Simulation summary

formula & case & functional & remark & result \\
\hline
o-HfO₂ (Pca21) with 6.25 cation % Al filled layer by layer into adjacent cation planes stacked along [001] and compensating vacancies at 1.56% of the O positions & stress-free, Hf30Al2O63 cell, single domain, axis 1 the long one and 3 along the polarization as counted from fluorite & HSE06 hybrid DFT & not checked against measurements & d33 piezoelectric coefficient -2.2 pm/V; d31 piezoelectric coefficient -7.5 pm/V; d32 piezoelectric coefficient -0.6 pm/V; d15 piezoelectric coefficient -7.2 pm/V; d24 piezoelectric coefficient 5.6 pm/V; d33,f of a substrate-clamped film along the c axis -3.85 pm/V \\
polar orthorhombic (Pca21) Hf0.5Zr0.5O2 with La on 6.25% of the cation sites, Ti on 3.12% of the cation sites and compensating vacancies on 1.56% of the O sites & stress-free, one quasi-random Zr15Hf14La2TiO63 cell, single domain, axis 1 the long one and 3 along the polarization as counted from fluorite & r2SCAN meta-GGA & not checked against measurements & d33 piezoelectric coefficient -2.1 pm/V; d31 piezoelectric coefficient -6.4 pm/V; d32 piezoelectric coefficient -2.5 pm/V; d15 piezoelectric coefficient -6.8 pm/V; d24 piezoelectric coefficient 7.5 pm/V; d33,f of a substrate-clamped film along the c axis -4.49 pm/V \\
polar orthorhombic (Pca21) ZrO2 with La on 12.5% of the cation sites and Ta on 12.5% of the cation sites & stress-free, one quasi-random Zr24La4Ta4O64 cell, single domain, axis 1 the long one and 3 along the polarization as counted from fluorite & DFT (PBEsol) & not checked against measurements; the polar phase is strongly distorted; uncertain, as one strain is very soft; functionals disagree widely & d33 piezoelectric coefficient -26.3 pm/V \\
wurtzite Al0.67Sc0.33N with Mg on 4.17% of the cation sites and Ti on 4.17% of the cation sites & stress-free, one quasi-random Al28Sc16Ti2Mg2N48 cell, single domain & r2SCAN+rVV10 & this method missed its lab check & d33 piezoelectric coefficient 29.3 pm/V; d31 piezoelectric coefficient -10.3 pm/V; d15 piezoelectric coefficient -2.2 pm/V; d33,f of a substrate-clamped film along the c axis 14.50 pm/V \\
wurtzite GaN carrying Mg on the cation sublattice at 2.08% site occupancy and O on the anion sublattice at 2.08% site occupancy & stress-free, one quasi-random Ga47MgN47O cell, single domain & HSE06 hybrid DFT & the same calculation in r2SCAN+rVV10 missed its lab check & d33 piezoelectric coefficient 2.7 pm/V; d31 piezoelectric coefficient -1.4 pm/V; d15 piezoelectric coefficient -3.0 pm/V; d33,f of a substrate-clamped film along the c axis 2.02 pm/V \\
wurtzite Al₀.₇₅Sc₀.₂₅N with germanium substituted on 12.5% of cation sites and a compensating cation-vacancy concentration of 4.17% of cation sites & stress-free, one quasi-random Al28Sc12Ge6N48 cell, single domain & r2SCAN+rVV10 & this method missed its lab check & d33 piezoelectric coefficient 12.6 pm/V; d31 piezoelectric coefficient -4.2 pm/V; d15 piezoelectric coefficient -2.9 pm/V; d33,f of a substrate-clamped film along the c axis 8.86 pm/V \\
wz-GaN:Mg,W with 6.25% Mg and 2.08% W as percentages of all cation sites & stress-free, one quasi-random Ga44Mg3WN48 cell, single domain & r2SCAN+rVV10 & this method missed its lab check & d33 piezoelectric coefficient 3.2 pm/V; d31 piezoelectric coefficient -1.6 pm/V; d15 piezoelectric coefficient -3.2 pm/V; d33,f of a substrate-clamped film along the c axis 2.38 pm/V \\
polar orthorhombic (Pca21) Hf₀.₅Zr₀.₅O₂ with Co on 3.12% of the cation sites and compensating vacancies on 1.56% of the O sites & stress-free, one quasi-random Zr16Hf15CoO63 cell, single domain, axis 1 the long one and 3 along the polarization as counted from fluorite & r2SCAN+rVV10 & not checked against measurements & d33 piezoelectric coefficient -2.0 pm/V; d31 piezoelectric coefficient -2.2 pm/V; d32 piezoelectric coefficient -2.8 pm/V; d15 piezoelectric coefficient -2.7 pm/V; d24 piezoelectric coefficient 7.7 pm/V; d33,f of a substrate-clamped film along the c axis -3.60 pm/V \\
Hf₀.₇₅Zr₀.₂₅O₂ (Pca2₁) & stress-free, one quasi-random Hf24Zr8O64 cell, single domain, axis 1 the long one and 3 along the polarization as counted from fluorite & r2SCAN+rVV10 & not checked against measurements & d33 piezoelectric coefficient -2.2 pm/V; d31 piezoelectric coefficient -2.4 pm/V; d32 piezoelectric coefficient -2.1 pm/V; d15 piezoelectric coefficient -2.4 pm/V; d24 piezoelectric coefficient 6.9 pm/V; d33,f of a substrate-clamped film along the c axis -3.64 pm/V \\
polar orthorhombic (Pca21) ZrO₂ with Be on 6.25% of the cation sites and compensating vacancies on 3.12% of the O sites & stress-free, one quasi-random Zr30Be2O62 cell, single domain, axis 1 the long one and 3 along the polarization as counted from fluorite & r2SCAN+rVV10 & not checked against measurements & d33 piezoelectric coefficient -1.3 pm/V; d31 piezoelectric coefficient -2.0 pm/V; d32 piezoelectric coefficient -2.5 pm/V; d15 piezoelectric coefficient -2.2 pm/V; d24 piezoelectric coefficient 8.1 pm/V; d33,f of a substrate-clamped film along the c axis -2.72 pm/V \\
wurtzite AlN doped with 8.33% B on the cation sites, with the dopants aligned in continuous columns along the c axis & stress-free, Al44B4N48 cell, single domain & r2SCAN+rVV10 & this method missed its lab check & d33 piezoelectric coefficient 4.9 pm/V; d31 piezoelectric coefficient -1.9 pm/V; d15 piezoelectric coefficient -1.8 pm/V; d33,f of a substrate-clamped film along the c axis 3.78 pm/V \\
wurtzite AlN with Li on 12.5% of the cation sites and P on 12.5% of the cation sites & stress-free, one quasi-random Al36Li6P6N48 cell, single domain & DFT-LDA & the same calculation in r2SCAN+rVV10 missed its lab check & d33 piezoelectric coefficient 11.2 pm/V; d31 piezoelectric coefficient -4.4 pm/V; d15 piezoelectric coefficient -4.3 pm/V; d33,f of a substrate-clamped film along the c axis 7.41 pm/V \\